Within r2SCAN+rVV10, one N2 molecule in a-SiO2 (remark: a learned potential made the glass) is found to have a permeation energy barrier ΔE_perm (top of the easiest pathway through the glass, with the free gas as zero), median value for 5 cells of 0.79 eV, an activation energy for permeation with ZPE correction (peak of the most favourable route through the glass, measured from the free gas, median across 5 cells) of 0.84 eV, an energy barrier for diffusion along the easiest path through the glass (highest point minus lowest-energy site, median of 5 supercells) of 1.07 eV and a median ZPE-corrected diffusion barrier over 5 cells, from the most stable site to the highest point of the easiest path through the amorphous network of 1.10 eV.